First-principles data

- CdI2-type HfS2: HSE06+D3 conduction-band effective mass 0.59 m_0
- Cu2InAlS2TeSe in P1, superlattice with 1/1 periodicity: optB88-vdW conduction-band effective mass 0.11 m_0
- Sr2CeZrN4 in P2/m, 1 + 1 superlattice: r2SCAN (remark: doubtful) conduction-band effective mass 0.39 m_0
- CsRbH2Te2 in Pm, superlattice with 1/1 periodicity: r2SCAN+D3(BJ)-ATM (remark: doubtful) conduction-band effective mass 0.69 m_0
- Y2InGaC2O2 in P3m1, superlattice with 1/1 periodicity: TASK conduction-band effective mass 0.61 m_0
- cesium rubidium platinum antimonide CsRb3Pt2Sb4 in Amm2: PBEsol conduction-band effective mass 0.20 m_0
- CdHgMg4S2Te3Se in Cm, superlattice with 2/2 periodicity: r2SCAN conduction-band effective mass 0.15 m_0
- Rb2Al2AsP in P2/c, superlattice with 2/2 periodicity: PBEsol conduction-band effective mass 0.39 m_0
- SrCaAg2AsP in P-3m1, superlattice with 2/2 periodicity: HSE06 conduction-band effective mass 0.06 m_0
- AcHClI in R3m: r2SCAN+D3(BJ) conduction-band effective mass 0.68 m_0
- Na4SiGeO6 in Cm, superlattice with 2/2 periodicity: r2SCAN conduction-band effective mass 0.48 m_0
- In3GaTe2S2 in Pm: r2SCAN conduction-band effective mass 0.23 m_0
- titanium tin sulfide TiSnS4 in Imma, superlattice with 1/1 periodicity: r2SCAN conduction-band effective mass 0.24 m_0
- CuCNSe in P63mc: HSE06 conduction-band effective mass 0.46 m_0
- Cu2C2N2SeS in P3m1, 2 + 2 superlattice: PBEsol conduction-band effective mass 0.48 m_0
- Sr2Y2CuAgSeSTe4 in Amm2, superlattice with 1/1 periodicity: r2SCAN conduction-band effective mass 0.50 m_0
- ZnCd5SeSTe4 in P3m1, superlattice with 1/1 periodicity: r2SCAN conduction-band effective mass 0.11 m_0
- ScSF in P4/nmm: r2SCAN conduction-band effective mass 0.50 m_0
- LiSeAsS in Pm: LDA (remark: doubtful: the gap is so narrow that the bands may be inverted) conduction-band effective mass 0.07 m_0
- InGaV2O8 in P2, 1 + 1 superlattice: r2SCAN conduction-band effective mass 2.20 m_0
- Al2SeSBr2 in Pm: PBEsol+D3 conduction-band effective mass 0.29 m_0
- magnesium mercury cadmium selenide MgHgCd2Se4 in I-4, superlattice with 1/1 periodicity: BLYP conduction-band effective mass 0.06 m_0
- MgZnS2 in P3m1, 3 + 3 superlattice: HISS conduction-band effective mass 0.25 m_0
- CaPbTl2Se2Br2 in R3m, superlattice with 1/1 periodicity: MVS conduction-band effective mass 0.51 m_0